| formula | space group | case | theory | surface energy γ [J/m2] |
|---|---|---|---|---|
| Y$_{3}$AlSe$_{2}$(001) surface | Immm | 6.3-Å-thick slab | r2SCAN | 1.1 |